Calculated properties

Bi2AsTe (R-3m) by DFT (r2SCAN) -> ΔEf -0.02 eV atom⁻¹